harmonic transition-state theory on optB88-vdW//rev-vdW-DF2 gives the dissociation of adsorbed (CH₃)₃CNH₂ into adsorbed CH₃C(CH₂)(CH₃)NH₂ and H on Mo(110) at an EtCp precoverage of 2.3 nm⁻² (surface cell area 1.75 nm²) (remark: the same calculation in rev-vdW-DF2 missed its lab check on clean surfaces' barriers; any barrier to entering the layer is left out; may be too fast, as any rise to the separated fragments isn't counted) a common logarithm of the reaction probability per surface collision from the gas phase at 300 °C, layer blocking not included of -4.4.
transition-state theory on RPBE with r2SCAN+rVV10's prefactor gives an isolated Na adatom on Ir(111) (remark: the same calculation in r2SCAN+rVV10 missed its lab check on barriers; only a scale, as the barrier is under 3 kT) a per-path rate constant for hopping in the lowest-barrier direction at 25 °C of 5.8e+11 s⁻¹, a per-path rate constant for hopping in the lowest-barrier direction at 100 °C of 6.7e+11 s⁻¹, a per-path rate constant for hopping in the lowest-barrier direction at 250 °C of 8e+11 s⁻¹ and a per-path rate constant for hopping in the lowest-barrier direction at 400 °C of 8.8e+11 s⁻¹.
r2SCAN+rVV10 gives a surface Hf atom (bonded to 6 O, and to Cl of the adsorbate; 1.3 Å below the adsorbate-free surface's top heavy atom) beside reacted SiMe2Cl2 (split into C2H6ClSi (on O) and Cl (on Hf)) on amorphous HfO2 with 6.7 OH per nm² (coverage 0.84 per nm²) (remark: one small patch, and a learned potential made the glass; other products may be lower) a smallest bond length d(Hf–O) of 2.03 Å, a largest bonded Hf–O distance of 2.34 Å and a bond length between surface Hf and adsorbate Cl of 2.53 Å.
r2SCAN+rVV10 gives the reaction Cl(g) → Cl(surface) on initially bare ZrN(100), after adsorbing 19.1 Cl per nm² (0.84 nm² cell) (remark: not checked against measurements; a rebuilt layer, which a real surface needn't reach; its electronic state is in doubt; the slab may be too thin) a mean energy of reaction for building up this coverage from zero of -3.81 eV.
HSE06 on r2SCAN geometries predicts that an O atom (bonded to 1 In, 1 Ga and 2 Zn at 1.89 to 2.15 Å) in a-In–Ga–Zn–O with cation ratio In:Ga:Zn = 2:3:1 (pristine structure from quench run 8) (remark: such values missed their lab check; a learned potential made the glass) has a C_Q(¹⁷O) of -2.74 MHz.
r²SCAN gives diffusion of the O vacancy along the Σ5 (310)[001] symmetric tilt grain boundary in rock-salt MgO (charge 0) (remark: this method missed its lab check; not relaxed in its magnetic state) a segregation energy referenced to the identical defect in bulk MgO (negative values favor segregation) of -0.67 eV.
r2SCAN+rVV10 predicts that one He atom in non-crystalline MgSiO₃ (at rest in the lowest-energy site of one cell, centered 2.37 Å from the nearest atom of the pristine glass, shortest contact He–O 2.48 Å) (remark: a learned potential made the glass) has a guest harm. vib. freq. (highest, glass fixed) of 350 cm^-1, a 2nd highest harmonic frequency from the guest-only partial Hessian of 160 cm^-1 and a 3rd highest guest harmonic frequency in the frozen-host approximation of 120 cm^-1.
LAK on r2SCAN geometries gives R3m InGaZnO₄ with Ta substituted for 6.25% of the Zn atoms (7.7×10²⁰ cm⁻³) (Ga and Zn on separate crystal planes, periodically arranged neutral dopants, cell fixed to the undoped r2SCAN one, site point group m, spin-orbit interaction omitted) (remark: the same calculation in HSE06 missed its lab check) a Fermi energy EF above the valence-band maximum (VBM) of 3.655 eV, a shift of the absorption edge to higher energy of 1.686 eV, an electron effective mass from the plasma frequency of 0.617 mₑ and an unscreened free-carrier plasma energy of 2.27 eV.
r2SCAN ΔSCF on HSE06 geometries gives a Si atom (bonded to 1 H at 1.48 Å, 2 Si at 2.34 to 2.36 Å and 1 Ge at 2.39 Å; bonded to the added H; 1.5 Å into the Si0.75Ge0.25 from the Si0.75Ge0.25/SiO2 interface at the channel's upper face) at a Si vacancy with added 3 H (charge +1; 2.9 Å into the Si0.75Ge0.25 from the Si0.75Ge0.25/SiO2 interface at the channel's upper face) in a stack of HfO₂/SiO₂ on s-Si₀.₇₅Ge₀.₂₅(001) (pseudomorphic to Si) (remark: atoms' shifts narrowly missed their lab check; one small model of the interface; the alloy is an ordered stand-in; the frozen core made Si's shifts 12% too large in test molecules) a XPS binding-energy shift of Si 2p from the same atom's defect-free value of -0.01 eV.
r²SCAN gives silver diffusion by exchange with a vacancy in orthorhombic TiSi (space group Pnma, orthorhombic) (substituting for Ti, with an Ti vacancy partner, cell setting b < c < a, rich conditions bounded by the elemental phases or by spontaneous vacancy formation, other compounds neglected) (remark: this method missed its lab check; diffusion in real samples may be far faster) an activation energy for diffusion including vacancy formation in the titanium-rich limit of 6.29 eV and an activation energy for diffusion including vacancy formation in the silicon-rich limit of 4.68 eV.
RPBE//rev-vdW-DF2 gives AlH(CH₃) adsorbed on a NiAl(110) surface terminated by aluminum and nickel and already carrying 2.4 cyclopentadienyl ligands per square nanometer (surface cell area 1.64 nm²) (remark: the same calculation in rev-vdW-DF2 missed its lab check on clean surfaces; the search may have missed a lower arrangement of the layer; the clean surface's cell may differ in width) an adsorption energy relative to that on the clean surface (positive = destabilized) of 0.25 eV.
HSE06 on r2SCAN geometries gives N substituting for Ge at an undissociated screw dislocation in cubic Ge (space group Fd3̄m, cubic) (Burgers vector 1/2⟨110⟩, line along ⟨110⟩, core structure: glide set, reconstructed with a double period, one defect per 16.1 Å of line) (remark: not checked against measurements; an electronic state is unsure) a ground-state charge of the core-segregated defect, Fermi level 48% of the gap above the valence band edge of -1 e, a thermodynamically stable defect charge state in bulk, EF at 48% of the band gap above the VBM of -1 e, a (+1/0) transition level above the bulk valence band maximum for the defect in bulk material of 0.34 eV and a (0/-1) transition level above the bulk valence band maximum for the defect in bulk material of 0.36 eV.
r2SCAN+rVV10 predicts that the band of the C-C stretch of CH3 bonded to C (the highest in wavenumber of 3 such; 3 modes per cell) at the reacting site after the step Si-H* + Hf(NEt2)4 → Si-Hf(NEt2)3* + HNEt2 on Si(100)-(2×1), with one H on each dimer atom (1.2 nm² cell) (remark: not checked against measurements; the product may have lower forms) has an out-of-plane IR intensity per cell of 1.2 km/mol.
r2SCAN on r2SCAN+rVV10 geometries predicts that the reaction Si-O + H2S → Si-SH + H-O of one molecule with one Si-O bond in a-SiOCN (11 at.% H, Si₄₀O₄₀N₁₈C₁₀H₁₄ supercell) (for one 1.63 Å Si–O bond chosen for its low-energy transition state, attacked Si coordinated by 4 O, leaving O by 2 Si, Si–O–Si angle 144°) (remark: barely checked against measurements; the glass is a bond-switching model; probably about 0.2 eV too low, to judge by coupled cluster on molecules) has a transition-state energy relative to the gas-phase molecule and pristine glass of 1.25 eV and a reaction barrier measured from the molecule's most stable state beside the bond of 1.56 eV.
LC-ωPBE-D3(BJ)/SMD//B3LYP-D4 gives the aqueous oxidation of the Si-Ge bond of Si(GeH3)(SiH3)(OH)-GeH3 (a cluster model of SiGe) by H2O2 (3 further explicit waters, etchant at 1 mol/L, multistep oxidation) (remark: this method missed its lab check; the change with temperature is unreliable; ωB97M-V's barriers for Ge and SiGe are far above those from measured etch rates) a lg(k/s⁻¹) per bond from Eyring theory at 80 °C and c(etchant) = 1 mol/L of -5.0.
LAK on r2SCAN geometries predicts that an O atom (bonded to 1 In and 3 Zn; 3.44 Å from the defect) at an O vacancy holding one H (charge +1; as H on metal; the missing O was bonded to 4 Zn; nearest metals Zn at 1.9 Å, Zn at 2.0 Å, Zn at 2.0 Å, Zn at 3.0 Å and Zn at 3.5 Å) in amorphous indium zinc oxide with an atomic In:Zn ratio of 1:3 (remark: such values missed their lab check; a learned potential made the glass) has a C_Q(¹⁷O) of 1.43 MHz.
r2SCAN molecular dynamics gives a lattice C atom given an initial recoil energy in cubic SiC (space group F4̄3m, cubic) ([-0.2 -1 -0.57] recoil in a 184-atom cell at 0 K, 4-fold Si coordination, launched 29° from the vector to a bonded neighbour, initial line of flight passing 0.9 Å from the Si atom 1.6 Å ahead) (remark: not checked against measurements; the damage lies in a narrow window, as a stronger kick left none; from the kinematics of one head-on collision with a free atom) a kinematic threshold energy Eth of incident Xe ions for any lasting lattice damage of 111 eV and a minimum incident electron energy to transfer the threshold displacement energy (any surviving defect) of 162 keV.
harmonic transition-state theory on optB88-vdW//rev-vdW-DF2 gives scission of surface-bound CCHCHCHCCHCHC into surface-bound CHCHCHC and CCHCHC on Rh(111) predosed with O to 6.0 atoms/nm² (surface cell area 1.01 nm²) (remark: the same calculation in rev-vdW-DF2 missed its lab check on clean surfaces' barriers; the layer rearranges into a higher form than its reference, and a lower one may exist) a log₁₀ of the forward rate constant kf (s⁻¹) at 200 °C of 1.4, a log₁₀ of the forward rate constant kf (s⁻¹) at 300 °C of 3.5 and a log₁₀ of the forward rate constant kf (s⁻¹) at 400 °C of 4.9.
ωB97M-V/C-PCM//B3LYP-D4 gives rupture of the In–O bond of In(OH)₂(H₂O)-OIn(OH)₂(H₂O) (a molecular model of In₂O₃) on attack by acetic acid in water (microsolvated by 3 extra waters, 1 mol/L etchant, metal binds the entering ligand first) (remark: this method missed its lab check; includes the metal's uptake of water; the metal may hold too few waters; forms with a further bridge, which can be much lower, were left out) a Gibbs free energy of the reactant complex relative to the separated reactants at 25 °C of -84.8 kJ/mol, a Gibbs free energy of the first transition state (In-O bond formation) relative to the separated reactants at 25 °C of -68.9 kJ/mol, a G(first intermediate) − G(separated reactants) at 25 °C (intermediate with the bond intact and a new non-water group on the metal) of -111.1 kJ/mol, a Gibbs free energy change ΔG on going from the separated reactants to the second TS (In–O bond formation) at 25 °C of -99.2 kJ/mol, a Gibbs free energy change at 25 °C from the separated reactants to the second intermediate, with the bond intact and a new non-water ligand on the metal center of -124.1 kJ/mol and a ΔG‡ for In-O bond cleavage via TS3 measured from the separated reactants at 25 °C of -84.8 kJ/mol.
HSE predicts that a magnesium–oxygen defect pair (Mg_{C}–O_{C}) in cubic diamond (C) (charge +2, spin 1, about C3v symmetry, nucleus: C with 4 C at 1.49 to 1.55 Å, 1.49 Å from the atom with the most spin, mean of 6 alike) has a ¹³C Fermi contact term a of -6.74 MHz, an axial component b of the carbon-13 hyperfine tensor (A∥ = a + 2b) of 1.47 MHz, an integrated spin magnetization in the atom's Voronoi volume of 0.011 electrons, a local s-channel spin population (PAW-sphere projection) of -0.002 electrons and a site-projected net spin of p character (PAW sphere) of 0.003 electrons.
DFT-LDA gives a bilayer of GaSe-type GaInS2 (S-In-Ga-S from the bottom) on SnS2 in AbC BccB stacking (site order bottom to top, uppercase = anion, coherently strained layers) (remark: not checked against measurements) an energy relative to AbC AbbA stacking of -0.62 meV per unit cell, an interlayer spacing d (between the facing atomic planes) of 2.869 Å, an electrostatic potential difference (vacuum above minus vacuum below) of 427.8 mV, an interlayer shear mode (SM) frequency for rigid layers of 17.8 cm^-1 and a wavenumber of the rigid-layer breathing mode of 32.2 cm^-1.
rev-vdW-DF2 gives an ordered monolayer of the sulfonic acid C18H38O3S (R-SO3H → RSO3* + H*, R = octadecyl, H* on a surface anion) on bare (001) surface of the monoclinic polymorph of ZrO₂ (surface density 2.48 molecules per nm², 2 in each cell) (remark: this kind of calculation missed its lab check; includes a rearrangement of the surface) a height of the monolayer's topmost atom above that of the uncoated surface, excluding hydrogen atoms of 12.9 Å.
r2SCAN+rVV10 predicts that the band of the symmetric O-C stretch of CH bonded to two O (mixed with the bend of CH bonded to two O; one mode per cell) at the reacting site after the step O-HfCl3* + HCOOH → O-HfCl2(O2CH)* + HCl (earlier: HfCl4 binds at O-H and loses Cl as HCl) on α-cristobalite SiO2(101) with 4.9 single silanols per nm² (1.6 nm² cell) (remark: the product may have lower forms) has an avg. bond length (stretching bonds) of 1.273 Å, a Cartesian force constant of the bonded pair projected onto the bond axis of 44.3 eV/Å² and a contrib. of named motion to band of 49 %.
r2SCAN + T-matrix and Boltzmann transport gives the antimony monovacancy (V_Sb) in GaSb (q = +1, defect density 1×10²⁰ cm⁻³, RTA at 300 K, without phonon-carrier scattering) (remark: this method missed its lab check on dopants that give free carriers; the defect's scattering is probably a little low; a lower structure may have been missed; this charge state may not be the stable one) a frequency below which phonons contribute 50% of κL of 0.79 THz and a phonon mean free path ℓ at which the normalised accumulated κ is 50% of 250 nm.
LAK on r2SCAN geometries gives an O atom (bonded to 2 Ga and 2 Zn; 3.79 Å from the defect) at interstitial H (charge +1; as a hydroxyl; nearest metals Ga at 2.2 Å, Zn at 2.4 Å, Zn at 2.6 Å, Ga at 2.9 Å and In at 2.9 Å) in a-In–Ga–Zn–O with cation ratio In:Ga:Zn = 2:1:3 (remark: such values missed their lab check; a learned potential made the glass) a C_Q(¹⁷O) of -1.63 MHz.
r2SCAN+rVV10 predicts that the band of the Mo-Cl stretch of Cl bonded to Mo (mixed with the skeletal bend at Mo bonded to Cl, two O and S; one mode per cell) at the reacting site after the step S-H* + MoO2Cl2 → S-MoO2Cl* + HCl on zinc-blende ZnS(110) slab bearing two intact H₂S, one SH and one H for every three surface Zn atoms (cell area 1.2 nm²) (remark: the product may have lower forms) has a band position (harmonic approximation) of 424 cm^-1 and a harmonic frequency with H replaced by D of 425 cm^-1.
r2SCAN ΔSCF on r2SCAN+rVV10 geometries gives a Cl atom (bonded to P; one of 3 alike) of intact adsorbed PCl3 on bare C54-TiSi2(001) (coverage 0.64 per nm²) (remark: not checked against measurements; the thin slab distorts; the surface is metastable, as it has a lower form; at best metastable, as a reacted form is lower) a Cl 2p3/2 binding energy shift relative to Cl bonded to P in gas-phase PCl₃ (work function of the adsorbate-free surface added) of -3.36 eV, a Cl 2p3/2 BE shift, initial-state part (adsorbate-free surface WF added, reference: Cl bonded to P in gas-phase PCl₃) of -0.66 eV and a Cl 2p3/2 BE shift due to final-state effects, referenced to Cl bound to P in PCl₃ vapor (WF of the adsorbate-free surface added to the BE) of -2.70 eV.
DD-RSH-CAM predicts that K on Pb's site in galena (PbS) (space group Fm-3m) (remark: this method missed its lab check) has a highest thermodynamically stable charge state of 0.00 e and a lowest charge state that is stable of -1 e.
BEEF-vdW on rev-vdW-DF2 geometries predicts that an ordered monolayer of the thiol C12H26S (R-SH → RS* + H*, R = dodecyl, H* on a surface anion) on bare RuO2(110) (5.1 molecules per nm², 2 per cell) (remark: not checked against measurements; r2SCAN+rVV10's magnetism here may be an artefact) has a Φ_bare of 5.78 eV.
r2SCAN on r2SCAN+rVV10 geometries gives the reaction P=O + H2 → P(H)-OH of one molecule with one P=O bond in borophosphosilicate glass with three B and two P to 14 Si (modelled as Si28B6P4O75) (mean over 3 typical bonds) (remark: barely checked against measurements; the glass is a bond-switching model; probably about 0.2 eV too low, to judge by coupled cluster on molecules) a transition-state energy relative to the gas-phase molecule and pristine glass of 2.25 eV and a reaction barrier measured from the molecule's most stable state beside the bond of 2.14 eV.
r2SCAN with HSE06 band edges gives Br on P's site in InAl3P4 (space group P-43m) (an ordered alloy, with the pure elements as reservoirs) (remark: not checked against measurements) a formation energy with the Fermi level at midgap of 1.18 eV and an energetically most favorable charge state, Fermi level halfway between VBM and CBM of 2 e.
LAK ΔSCF on r2SCAN geometries gives an O atom (neighbours In at 2.08 Å (which has 5 O), In at 2.15 Å (5 O), In at 2.24 Å (6 O)) in amorphous indium gallium oxide with an atomic In:Ga ratio of 2:1 (pristine structure from quench run 4) (remark: not checked against measurements; a learned potential made the glass) an EB(O 1s) − ⟨EB(O 1s, defect-free film)⟩ of -0.53 eV.